Simulation summary

Li8As2Po (Immm, No. 71) / HSE06 / calculated electronic band gap 1.66 eV
C10H15ClCuN2O2S (P-1, No. 2) / r2SCAN+rVV10 / magnetization M 0.00 μ_B/atom
BaErAgTe3 (Cmcm, No. 63) / r2SCAN+rVV10 / E_form -1.47 eV/atom
YTc2O8 (P-3m1, No. 164) / HSE06 / calculated energy gap for one spin direction 4.25 eV
LaAgTe2 (Amm2, No. 38) / r2SCAN+rVV10 / E_above_hull 109 meV atom⁻¹ / cohesive energy Ec 4.22 eV/atom / mass density 6.51 g/cc / E_form (SOC) -1.116 eV/atom
Ni3RhPt2 (P4/mmm, No. 123) / r²SCAN (remark: metallic, and in good metals electrons carry most of the heat) / ratio of bulk modulus to shear modulus 2.27 / longitudinal wave velocity 5.10 km s⁻¹ / shear-wave speed cs 2.69 km s⁻¹ / Debye sound velocity vD 3.00 km s⁻¹ / TD 381 K / minimum lattice thermal conductivity 1.1 W/m-K
TbAu2Si2 (I4/mmm, No. 139) / r²SCAN / Drude plasma frequency 5.03 eV / Fermi velocity vF (rms) 8.50 ×10⁵ m/s / ρ0λ product 17.3 ×10⁻¹⁶ Ω m² / smallest principal plasma frequency 4.88 eV / maximum plasma energy ħω_p 5.10 eV / figure of merit ρλ along the optimal transport axis 15.9 ×10⁻¹⁶ Ω m²
ZrCrFe (Amm2) / r²SCAN (remark: metallic, and in good metals electrons carry most of the heat) / ratio of bulk modulus to shear modulus 1.76 / longitudinal wave velocity 5.09 km s⁻¹ / shear-wave speed cs 2.90 km s⁻¹ / Debye sound velocity vD 3.22 km s⁻¹ / TD 383 K / minimum lattice thermal conductivity 0.97 W/m-K
Zr4BiSbP2 (P-6m2, No. 187) / r²SCAN / worst-axis resistivity scaling figure of merit ρ0 × λ 59.1 ×10⁻¹⁶ Ω m²
Ba3GaSb3 (Cmce, No. 64) / r2SCAN+rVV10 / average electron effective mass 0.52 m_e
Rb4MgH6 (P4/mnc, No. 128) / r²SCAN / per-atom electron population of the occupied Rb(4p) states 6.0 / occupied Rb 4p band center relative to the valence band maximum -10.59 eV / per-atom electron population of the occupied H(1s) states 1.7 / occupied H 1s band center relative to the valence band maximum -0.79 eV
SnBiAsS (Pmm2, No. 25) / HSE06 / calculated band-gap energy (incl. SOC) 0.00 eV